Q: What does PBEsol give for ordered Ga₁.₅Al₀.₅O₃ (Cm) ([100]–[010] shear strain: +0.75%)?
A: The mean distance to the nearest neighbour is 1.857 Å, the shortest distance from O to its first shell of neighbours is 1.834 Å and the longest distance from O to its first shell of neighbours is 2.071 Å.

Q: What does PBEsol give for Pb₃S₂Se (P-3m1) (uniaxially strained by +1.5% along [0001], zero transverse strain)?
A: The mean distance to the nearest neighbour is 2.986 Å, the shortest distance from Pb to its first shell of neighbours is 2.972 Å and the longest distance from Pb to its first shell of neighbours is 3.052 Å.

Q: What does r2SCAN give for MgCu2-type V₂Zr (biaxially strained by +2.4% in the (001) plane, cell otherwise fixed)?
A: The mean distance to the nearest neighbour is 2.766 Å, the shortest distance from Zr to its first shell of neighbours is 3.053 Å and the longest distance from Zr to its first shell of neighbours is 3.226 Å.

Q: What does PBE give for Ga₂NiLi (Fm-3m) (with the lattice vectors of LiPtGa₂)?
A: The mean distance to the nearest neighbour is 2.677 Å and the mean distance from the Ni site to its 8 nearest neighbours is 2.677 Å.

Q: What does PBE give for NiPtGeSi (P4mm) (biaxially strained by +4.5% in the (010) plane, cell otherwise fixed)?
A: The mean distance to the nearest neighbour is 2.542 Å, the shortest distance from Ge to its first shell of neighbours is 2.546 Å and the longest distance from Ge to its first shell of neighbours is 2.620 Å.

Q: What does PBE give for RuCoPdNi (Pmmm) (on the lattice of FeCoPdNi)?
A: The mean distance to the nearest neighbour is 2.566 Å and the mean distance from the Ru site to its 12 nearest neighbours is 2.596 Å.

Q: What does PBE give for Al₂GaInO₆ (Cm) (biaxially strained by +3% in the (100) plane, cell otherwise fixed)?
A: The mean distance to the nearest neighbour is 1.897 Å, the shortest distance from O to its first shell of neighbours is 1.797 Å and the longest distance from O to its first shell of neighbours is 2.288 Å.

Task: estimate the r2SCAN result for ordered PdSe₀.₇₅S₁.₂₅ (R3) (biaxially strained by +3% in the (10-10) plane, cell otherwise fixed).
Answer: mean distance to the nearest neighbour 2.298 Å, shortest distance from S to its first shell of neighbours 2.030 Å and longest distance from S to its first shell of neighbours 2.622 Å

Task: estimate the PBEsol result for YNa₂S₂F (Cmmm) (with the lattice vectors of Na₂YSe₂F).
Answer: mean distance to the nearest neighbour 2.553 Å and mean distance from the S site to its 6 nearest neighbours 2.908 Å

Task: estimate the PBEsol result for an isolated sheet of RhO₂.
Answer: mean distance to the nearest neighbour 1.987 Å, height between the outermost atoms 1.842 Å, lattice constant a 3.050 Å and mean distance from the Rh site to its 6 nearest neighbours 1.987 Å

Q: What does PBEsol give for MoVN₂ (P-6m2) (with the lattice vectors of TiMoN₂)?
A: The mean distance to the nearest neighbour is 2.130 Å and the mean distance from the V site to its 6 nearest neighbours is 2.116 Å.

Q: What does PBEsol give for NiGe (Pnma) (with the lattice vectors of NiSi)?
A: The mean distance to the nearest neighbour is 2.265 Å and the mean distance from the Ge site to its 8 nearest neighbours is 2.421 Å.

Q: What does PBEsol give for RuTiO₄ (Cmmm) ([001]–[010] shear strain: +1.2%)?
A: The mean distance to the nearest neighbour is 1.952 Å, the shortest distance from Ti to its first shell of neighbours is 1.955 Å and the longest distance from Ti to its first shell of neighbours is 1.988 Å.

Q: What does PBE give for SnSi5 (Amm2) (on the lattice of GeSi5)?
A: The mean distance to the nearest neighbour is 2.341 Å and the mean distance from the Sn site to its 4 nearest neighbours is 2.558 Å.

Q: What does rVV10 give for Sn₂Sb₂O₅ (P-3m1) (with the lattice vectors of Ge₂Sb₂O₅)?
A: The mean distance to the nearest neighbour is 2.359 Å and the mean distance from the Sn site to its 6 nearest neighbours is 2.494 Å.

Q: What does PBEsol give for TaSiC₂ (P3m1) (with the lattice vectors of TiSiC₂)?
A: The mean distance to the nearest neighbour is 1.902 Å and the mean distance from the Ta site to its 4 nearest neighbours is 2.027 Å.

Task: estimate the PBE result for TiAl₂ (Immm) (with the lattice vectors of Al₂Cu).
Answer: mean distance to the nearest neighbour 2.718 Å and mean distance from the Ti site to its 12 nearest neighbours 2.757 Å

Task: estimate the PBE result for Lu₂Si₂O₇ (C2/m) (biaxially strained by +3% in the (001) plane, cell otherwise fixed).
Answer: mean distance to the nearest neighbour 1.766 Å, shortest distance from Si to its first shell of neighbours 1.656 Å and longest distance from Si to its first shell of neighbours 1.665 Å

Task: estimate the PBE result for an isolated sheet of ordered W₀.₅Mo₀.₅S₂ (under an in-plane biaxial strain of -1.5%).
Answer: mean distance to the nearest neighbour 2.405 Å, height between the outermost atoms 3.168 Å, shortest distance from Mo to its first shell of neighbours 2.405 Å and longest distance from Mo to its first shell of neighbours 2.410 Å

Q: What does PBEsol give for an isolated sheet of AlCuTe₂ (in-plane uniaxial ε = +3%, ⊥ shortest lattice translation)?
A: The mean distance to the nearest neighbour is 2.650 Å, the height between the outermost atoms is 3.382 Å, the shortest distance from Al to its first shell of neighbours is 2.649 Å, the longest distance from Al to its first shell of neighbours is 2.904 Å and the transverse strain in the plane is 0.031 %.

Q: What does PBE give for Pb3Ge13 (P3m1) (+2.25% shear strain between [1-100] and [0001])?
A: The mean distance to the nearest neighbour is 2.550 Å, the shortest distance from Ge to its first shell of neighbours is 2.475 Å and the longest distance from Ge to its first shell of neighbours is 2.807 Å.

Task: estimate the PBEsol result for Sn₂Cd₃Ag₃ (Pmm2) ([001]–[100] shear strain: +0.75%).
Answer: mean distance to the nearest neighbour 2.900 Å, shortest distance from Sn to its first shell of neighbours 3.004 Å and longest distance from Sn to its first shell of neighbours 3.463 Å

Q: What does rev-vdW-DF2 give for PtBrCl (Cc) (biaxially strained by +1.5% in the (010) plane, cell otherwise fixed)?
A: The mean distance to the nearest neighbour is 2.379 Å, the shortest distance from Br to its first shell of neighbours is 2.440 Å and the longest distance from Br to its first shell of neighbours is 2.441 Å.

Task: estimate the PBE result for SiGe3O8 (C2) (-2.4% biaxial strain in the (010) plane, other dimensions held).
Answer: mean distance to the nearest neighbour 1.708 Å, shortest distance from Si to its first shell of neighbours 1.633 Å and longest distance from Si to its first shell of neighbours 1.634 Å

Q: What does LDA give for Ni₅Ti (F-43m) (with the lattice vectors of ZrNi₅)?
A: The mean distance to the nearest neighbour is 2.438 Å and the mean distance from the Ti site to its 16 nearest neighbours is 2.742 Å.

Task: estimate the PBEsol result for an isolated sheet of PtSe₂ (+4% in-plane uniaxial strain perpendicular to the shortest lattice vector, other dimensions fixed).
Answer: mean distance to the nearest neighbour 2.507 Å, height between the outermost atoms 2.511 Å, shortest distance from Pt to its first shell of neighbours 2.507 Å and longest distance from Pt to its first shell of neighbours 2.530 Å

Q: What does PBEsol give for Au₃Sb₄Sn₂ (P-3m1)?
A: The mean distance to the nearest neighbour is 2.899 Å, the lattice constant a is 4.719 Å, the lattice constant c is 11.88 Å and the mean distance from the Sb site to its first shell of neighbours is 3.113 Å.

Task: estimate the PBEsol result for AlFe₄ScN₂ (P-6m2) (with the lattice vectors of ScTi₄AlN₂).
Answer: mean distance to the nearest neighbour 2.171 Å and mean distance from the Fe site to its 3 nearest neighbours 1.979 Å

Task: estimate the LDA result for an isolated sheet of NbVTe₄.
Answer: mean distance to the nearest neighbour 2.684 Å, height between the outermost atoms 3.675 Å, lattice constant a 3.532 Å, lattice constant b 6.069 Å and mean distance from the Te site to its 3 nearest neighbours 2.709 Å

Task: estimate the PBE+D3(BJ) result for Ga₂NP (P-6m2) (with the lattice vectors of Al₂NP).
Answer: mean distance to the nearest neighbour 2.109 Å and mean distance from the Ga site to its 3 nearest neighbours 2.109 Å

Task: estimate the PBEsol result for an isolated sheet of WS₂ (under an in-plane biaxial strain of +0.5%).
Answer: mean distance to the nearest neighbour 2.403 Å, height between the outermost atoms 3.124 Å, shortest distance from W to its first shell of neighbours 2.403 Å and longest distance from W to its first shell of neighbours 2.403 Å

Task: estimate the PBE result for B20 CoSi (biaxially strained by +1.5% in the (111) plane, cell otherwise fixed).
Answer: mean distance to the nearest neighbour 2.333 Å, shortest distance from Si to its first shell of neighbours 2.314 Å and longest distance from Si to its first shell of neighbours 2.787 Å